Computed values

Q: What does PBEsol on HSE06 geometries give for Y on Hf's site in HfSiO4 (space group I41/amd) (charge 0, spin 1/2, about C1 symmetry, nucleus: Si with 4 O at 1.61 to 1.66 Å, 2.91 Å from the atom with the most spin) (remark: the defect's images may have set the spin's place)?
A: The net spin on the atom (in its Voronoi cell) is -0.002 electrons.